Computed values

LMBJ predicts that monoclinic Ba2MgO3 (space group C2/c) has a computed widest gap near the Fermi level of 5.016 eV and a computed gap between filled and empty levels of 5.016 eV. r²SCAN+rVV10 predicts that Au substituting for Mg in MgLa2GeO6 (space group R-3) (1 in 7) has a net spin moment of the cell of 1 μB and a largest spin moment on one atom of 0.485 μB. r²SCAN predicts that monoclinic ordered Zr0.5Ti0.5Se2 (space group P2/m) has a density of states within about 0.4 eV of the Fermi level of 0.179 states/eV per atom. mTASK predicts that the (11-20) surface of Mg2STe (space group R3m) (10.6 Å film) has an electron affinity of 1.61 eV. GGA-PBEsol gives a neutral Ti vacancy (14-fold site) in Ti3Ru4Al (space group Pmmm) (32-atom cell, from the pure elements) a formation energy of 4.97 eV. HSE06 predicts that the monoclinic Co4PtNi8(1 0 0) surface (space group C2/m) (3.9 Å film) (remark: doubtful: it includes the strain energy of another functional's geometry) has a surface energy of 1.78 J/m2. DD-RSH-CAM predicts that a neutral F interstitial in orthorhombic K3Ta2NbO9 (space group Cmmm) (30-atom cell) has a computed widest gap near the Fermi level of 4.330 eV, a computed gap between filled and empty levels of 4.330 eV, a net spin moment of the cell of 1 μB and a largest spin moment on one atom of 0.798 μB. PET-OMat-S+D3(BJ) (machine-learned potential) predicts that a neutral native Sc interstitial in monoclinic Sc2Ga2GeO8 (space group C2/m) (26-atom cell, from the pure elements) has a formation energy of -1.74 eV. r²SCAN predicts that an As substitutional on Ge (site 1 of 3) in tetragonal La2Ni3MnGe4 (space group P-4m2) (1 in 16) has a lattice constant a of 4.202 Å, a lattice constant c of 10.02 Å, a mean distance from the doped site to its 4 nearest neighbours of 2.387 Å and a change in volume per atom of 0.038 %. PBEsol+DMFT gives Sc2FePt (space group Fm-3m) a largest lasting moment of a d shell in the paramagnet of 0.455 μB and a largest instantaneous moment of a d shell of 1.744 μB. HSE06 predicts that the neutral Nb vacancy (site 1 of 2) in hexagonal Nb3MoN4 (space group P-6m2) (32-atom cell, from the pure elements) (remark: doubtful: it includes the strain energy of another functional's geometry) has a formation energy of 3.00 eV. PBEsol+DMFT gives tetragonal VFe4Ga3 (space group I4/mmm) a largest lasting moment of a d shell in the paramagnet of 0.411 μB and a largest instantaneous moment of a d shell of 1.751 μB. PET-OMAD-S (machine-learned potential) predicts that IrPtGe4 (space group I41/amd) has a shear modulus (Hill average) of 18.88 GPa, a Young's modulus (Hill average) of 54.01 GPa, an elastic constant C11 of 155.4 GPa, an elastic constant C12 of 116.1 GPa, an elastic constant C13 of 115.4 GPa and an elastic constant C33 of 156.5 GPa. HSE06 predicts that the monoclinic Cu5Ge(1 0 0) surface (space group C2/m) (3.8 Å film) has a density of states within about 0.2 eV of the Fermi level of 0.229 states/eV per atom. GGA-PBEsol gives a Fe substitutional on Ta (7-fold site) in orthorhombic Ta3B4 (space group Immm) (1 in 15) a density of states within about 0.4 eV of the Fermi level of 0.290 states/eV per atom, a spin polarisation near the Fermi level of -11.23 %, a net spin moment of the cell of 2.429 μB and a largest spin moment on one atom of 1.960 μB. r²SCAN gives Ni substituting for Ru in YRuP (space group P-62m) (1 in 9) a lattice constant a of 6.803 Å, a lattice constant c of 3.803 Å, a mean distance from the doped site to its 12 nearest neighbours of 2.855 Å and a change in volume per atom of -0.308 %. PET-OMat-S (machine-learned potential) gives the neutral Ta vacancy (next to 4 Mo and 10 Ta) in tetragonal Ta3Mo (space group P4/nmm) (32-atom cell, Ta-rich) a formation energy of 3.79 eV. r²SCAN gives the neutral C vacancy (next to 1 Hf and 5 Ti) in tetragonal ordered Hf0.2Ti0.8C (space group I4/m) (40-atom cell) a density of states within about 0.4 eV of the Fermi level of 0.173 states/eV per atom. GGA-PBEsol gives VSn2O6 (space group C2/m) a shear modulus (Hill average) of 57.35 GPa, a Young's modulus (Hill average) of 151.1 GPa, a highest zone-centre vibration of the computed cell of 749.1 cm⁻¹, a largest spin moment on one atom of 0.843 μB, an energy of mixing from SnO2 and VO2 in the C2/m structure of 58.73 meV/atom and a Poisson's ratio (Hill average) of 0.318. HSE06 predicts that the (100) surface of In3PAs2 (space group Imm2) (8.5 Å film) has an ionization potential of 5.40 eV. r²SCAN gives orthorhombic Ag2CdSiS2Se2 (space group Fmm2) a volume of 23.9 Å³/atom. HSE06 gives the tetragonal dihafnium silicide(1 0 0) surface (space group I4/mcm) (13.0 Å film) a density of states within about 0.2 eV of the Fermi level of 0.397 states/eV per atom. GGA-PBEsol gives tetragonal MnNi2Zn (space group I4/mmm) a bulk modulus of 174 GPa. LDA predicts that rhombohedral Cs3AlGa2Bi3H3 (space group R3) has a volume of 27.9 Å³/atom.